Computed values

According to r2SCAN+rVV10, Hg2Ge2O7 (space group Fd-3m) has a spin polarisation of the current, negative for the minority spin of -100 %, a root-mean-square Fermi velocity of 0.93 10⁵ m/s, a lowest plasma frequency of any direction of 1.06 eV, a resistivity times mean free path of 43.4 10⁻¹⁶ Ω m², a resistivity times mean free path, along the best axis of 43.4 10⁻¹⁶ Ω m² and a resistivity times mean free path, along the worst axis of 43.4 10⁻¹⁶ Ω m². According to r²SCAN, Y3Pd8Sb4 (space group Fm-3m) has a spin polarisation of the current, negative for the minority spin of 0.00 %, a lowest plasma frequency of any direction of 2.42 eV, a highest plasma frequency of any direction of 2.42 eV, a resistivity times mean free path of 27.2 10⁻¹⁶ Ω m², a resistivity times mean free path, along the best axis of 27.2 10⁻¹⁶ Ω m² and a resistivity times mean free path, along the worst axis of 27.2 10⁻¹⁶ Ω m². At the r2SCAN+rVV10 level, Cs4Pd (space group I4/mmm) shows a spin polarisation of the current, negative for the minority spin of 0.00 %, a root-mean-square Fermi velocity of 3.04 10⁵ m/s, a lowest plasma frequency of any direction of 1.43 eV, a resistivity times mean free path of 66.3 10⁻¹⁶ Ω m², a resistivity times mean free path, along the best axis of 51.8 10⁻¹⁶ Ω m² and a resistivity times mean free path, along the worst axis of 77.0 10⁻¹⁶ Ω m². At the r²SCAN level, KHf2Zr4As3Te6 (space group Amm2) shows a spin polarisation of the current, negative for the minority spin of 0.00 %, a lowest plasma frequency of any direction of 0.32 eV, a highest plasma frequency of any direction of 2.76 eV, a resistivity times mean free path of 49.2 10⁻¹⁶ Ω m², a resistivity times mean free path, along the best axis of 32.9 10⁻¹⁶ Ω m² and a root-mean-square Fermi velocity of 4.72 10⁵ m/s.